Computed values

crystal & space group & case & functional & remark & result & observed \\
\hline
Pca2₁ Hf0.5Zr0.5O2 with 18.8% Ce on the cation sites & - & unstressed, one Hf13Zr13Ce6O64 SQS, +P to −P along the lowest unconstrained path located, 32 f.u. switched & DFT (LDA) & not checked against measurements & energy barrier for polarization reversal 10.4 meV per formula unit & - \\
amorphous SiO2 with 4.1 OH per 100 Å² of surface & - & reaction C4H10O3P* + H2O → BuPO3H2 + OH* at a full inhibitor layer of butylphosphonic acid (bound by BuPO3H2 + OH* → PC4H10O3* + H2O; 3.4 per nm²), 1.45 nm² of surface per supercell & r²SCAN+rVV10 & one patch of a glass that a learned potential made; the slab has a lower form & interatomic distance across the newly formed O–Si bond in the relaxed product 1.60 Å & - \\
β-silicon nitride & - & hydrogen–oxygen complex (H_i–O_i), charge +1, C1 symmetry, local vibrational mode: the 2nd highest of 2, a bend or wag of H across its bond to O & PBEsol at r²SCAN's lattice & - & wave number within the harmonic approximation 1305 cm⁻¹ & - \\
δ-Ni2Al3 & P-3m1 & - & optB88-vdW//rev-vdW-DF2 & not checked against measurements & harmonic ΔG of formation at 200 °C -0.625 eV atom⁻¹; harmonic ΔG of formation at 300 °C -0.621 eV atom⁻¹; harmonic ΔG of formation at 400 °C -0.617 eV atom⁻¹ & - \\
ZrO2:Nd (6.25 cat%) in the monoclinic P21/c phase with compensating V_O on 1.56% of sites & - & σ = 0, single SQS configuration, Zr30Nd2O63 & HSE06 on r²SCAN+rVV10 geometries & not checked against measurements; 4f levels left out & offset of the highest occupied level from that of the polar Pca2_1 phase, aligned at the anions -0.03 eV; conduction-band offset relative to the polar Pca21 phase (anion-aligned) 0.10 eV & - \\
amorphous In-Ga-Zn oxide (In:Ga:Zn = 2:3:1) & - & O atom (neighbours Ga at 1.87 Å (which has 3 O), Ga at 1.89 Å (4 O), Ga at 1.91 Å (4 O); 3.02 Å from the defect) at an O vacancy (charge +1; the missing O was bonded to 1 In and 2 Ga; nearest metals Ga at 1.7 Å, In at 2.1 Å, Ga at 2.6 Å, Ga at 2.6 Å and Ga at 3.4 Å) & DFT (r2SCAN) & not checked against measurements; a learned potential made the glass; this form is never the stable one in HSE06 & one-third of the trace of the ¹⁷O hyperfine tensor -61.4 MHz; smallest-magnitude ¹⁷O A-tensor principal component -54.7 MHz; principal ¹⁷O hyperfine coupling constant of intermediate magnitude -55.1 MHz; principal value of A(¹⁷O) with the largest magnitude -74.6 MHz & - \\
unsupported 4-cation-layer ZrO2 (211) slab cleaved from the antipolar Pbca phase & - & pristine surface, indexed using lattice parameters 10.1, 5.3 and 5.1 Å & r²SCAN on r²SCAN+rVV10 geometries & not checked against measurements & surface energy (mean of both faces) 1.24 J/m²; E_rel (reference: bulk monoclinic P21/c) 481.3 meV per cation; energy of the uncleaved crystal above the bulk monoclinic phase (space group P21/c) 39.8 meV per cation; magnitude of the vacuum potential step across the slab 0.00 eV & - \\
an isolated pair of neutral Ne and Ba atoms & - & lowest electronic state found, relative to the separate atoms & scalar-relativistic CCSD(T) & not checked against measurements & E_int at R = 0.6 Å 627.1 eV; E_int at R = 0.7 Å 388.1 eV; E_int at R = 0.8 Å 238.4 eV; E_int at R = 0.9 Å 147.4 eV; E_int at R = 1 Å 93.67 eV; E_int at R = 1.1 Å 61.67 eV & - \\
Ni2Si (dinickel silicide) & Pnma & (011)-oriented surface, outer planes as cut: Ni2/Ni2/Ni2/Ni2 at depths of 0.0/0.9/1.2/2.0 Å, axes: 5.0 × 3.7 × 7.0 Å & rev-vdW-DF2 & not checked against measurements & vacuum work function 4.59 eV & Ni2Si (Pnma): work function 4.94 eV \\
Pb substitutional at the Sn site of freestanding single-layer 1T-SnS2 & - & - & rev-vdW-DF2 & - & most stable charge state for E_F at midgap 0.00 e & - \\
homogeneous gas-phase silylation step TaF5 + SiH4 → Ta(SiH3)F4 + HF & - & - & ωB97M-V//ωB97X-D3(BJ) & not checked against measurements & Δ‡H at 298 K (singlet PES, referenced to separated reactants) 185.1 kJ/mol & - \\
bare W(110) & - & reaction Hf(NMe2)4 → Hf(NMe2)3* + NMe2* (dissociative adsorption), 1.13 nm² cell & r²SCAN+rVV10 & - & zero-point vibrational contribution to the activation energy out of the adsorbed precursor state -0.01 eV; ZPE correction to the transition state energy, referenced to the separated reactants -0.03 eV; ΔE_ZPE of adsorption, prior to reaction -0.02 eV; change in zero-point energy from the separated reactants to the product -0.01 eV & - \\